r2SCAN+rVV10 run on Ca8Cd7As6Se6 in No. 6, (001)-oriented surface (remark: may be polar) finished: γ_surf = 0.60 J/m²
r2SCAN+rVV10 run on Hg2Be2AuAlTe6 in No. 5 finished: bulk elastic modulus = 53 GPa
r²SCAN run on TiCr2 in No. 129, (001)-oriented surface finished: OH adsorption energy using the regularized-restored SCAN (r²SCAN) functional = -1.95 eV, meta-GGA (r2SCAN) adsorption energy for *Cl = -2.70 eV, atomic chlorine adsorption energy minus OH adsorption energy from the r²SCAN meta-GGA = -0.75 eV
r2SCAN+rVV10 run on SrTh5Sb3 in No. 6 finished: cell volume per atom = 31.6 Å3/atom
r2SCAN+D4 run on Sc6TaTe7I7 in P-3 finished: enthalpy of formation = -1.23 eV/atom
HSEsol run on AgAl27Sn14Te14 in No. 1 finished: cell volume per atom = 29.5 Å3/atom
r²SCAN run on AlB2-type ZrB2 in P6/mmm, (10-12) surface finished: electron work function = 3.85 eV [experiment: ZrB2 (P6/mmm): work function 3.74 eV (298 K)]
HSE06 run on Na6Ta4O13 in No. 4 finished: cell volume per atom = 12.0 Å3/atom
r²SCAN run on Mo2AlB2 in No. 59 finished: cell volume per atom = 11.1 Å3/atom
r²SCAN run on La3Bi5O8I4Cl4 in No. 35 finished: electronic contribution to the dielectric constant from r2SCAN = 5.29
PBEsol run on L12 Pt3Sn in No. 221 finished: net spin moment = 0.00 μB/atom
r2SCAN+rVV10 run on Ag2CdSn3Se2S6 in No. 166 finished: bulk elastic modulus = 64 GPa
r2SCAN+rVV10 run on Cu2TiMo3Se8 in No. 166 finished: mass density = 6.89 g/cm³, energy relative to competing phases = 102 meV per atom, energy of cohesion = 4.43 eV/atom
r2SCAN+rVV10 run on IrOsSbTeSeS in No. 4, (001)-oriented surface finished: E_vac − E_VBM = 5.20 eV
r²SCAN run on (NH4)3RbSn4Cl12 in No. 1, (010)-oriented surface (remark: perhaps lowered by a distortion) finished: γ_surf = 0.11 J/m²
r²SCAN run on Ni5GeTe2 in No. 139, (001)-oriented surface, slab: large finished: meta-GGA (r2SCAN) adsorption energy for *H = -0.31 eV, CO adsorption energy using the regularized-restored SCAN (r²SCAN) functional = -0.02 eV, atomic hydrogen adsorption energy minus CO adsorption energy from the r²SCAN meta-GGA = -0.30 eV